First-principles data

gas-phase dissociation SiH2(OSiH3)⁺ → SiH2 + SiH3O⁺ (rearranged) by ωB97M-V//ωB97X-D3(BJ) (remark: not checked against measurements) → dissociation energy (T = 0 K) 3.51 eV
gas-phase dissociation RuMeF⁻ → RuMe⁻ + F by ωB97M-V//ωB97X-D3(BJ) (remark: not checked against measurements; a structure keeps a stray imaginary mode; spin-contaminated) → dissociation energy (T = 0 K) 5.71 eV
gas-phase dissociation c-C4H7F⁺ → C4H6F⁺ (SMILES F[C]1CCC1) + H, parent molecule: fluorocyclobutane by ωB97M-V//ωB97X-D3(BJ) (remark: not checked against measurements) → dissociation energy (T = 0 K) 1.33 eV
the gas-phase dissociation OsS3⁺ → OsS2 + S⁺ by ωB97M-V//ωB97X-D3(BJ) (remark: not checked against measurements) → dissociation energy (T = 0 K) 5.62 eV
gas-phase reaction BaF2⁻ → BaF⁻ + F by ωB97M-V//ωB97X-D3(BJ) (remark: not checked against measurements) → dissociation energy (T = 0 K) 5.76 eV
reaction MnOF⁺(g) → MnO⁺(g) + F(g) by ωB97M-V//ωB97X-D3(BJ) (remark: not checked against measurements; spin-contaminated) → dissociation energy (T = 0 K) 3.03 eV
the gas-phase dissociation Sn(SH)4⁻ → Sn(SH)3⁻ + SH by ωB97M-V//ωB97X-D3(BJ) (remark: not checked against measurements) → dissociation energy (T = 0 K) 1.26 eV
gas-phase elimination of the SH⁻ anion from Ge(SH)3⁻ to leave Ge(SH)2 by ωB97M-V//ωB97X-D3(BJ) (remark: not checked against measurements) → dissociation energy (T = 0 K) 1.89 eV